{"compound": "3C-SiC", "space_group": "F-43m", "system": "Ag on Si's site, 3C polytype, charge 0, spin 3/2, about Td symmetry, nucleus: Si with 4 C at 1.89 Å, 4.36 Å from the atom with the most spin, mean of 6 alike", "method": "PBEsol on HSE06 geometries", "net unpaired spin inside the atomic Voronoi polyhedron [electrons]": 0.001}
{"compound": "o-hafnium oxide", "space_group": "Pca21, orthorhombic", "system": "defect pair of yttrium substituting for hafnium and zirconium substituting for hafnium, charge +1, spin 1, about C1 symmetry, nucleus: Hf with 7 O at 2.02 to 2.18 Å, 2.18 Å from the atom with the most spin", "method": "HSE", "remark": "the electron may be partly the host's own", "net unpaired spin inside the atomic Voronoi polyhedron [electrons]": -0.025, "spin-up minus spin-down s occupation in the atom's PAW sphere [electrons]": -0.001, "p-orbital spin population in the atom's PAW sphere [electrons]": -0.001, "integrated d spin density inside the atomic PAW sphere [electrons]": -0.023}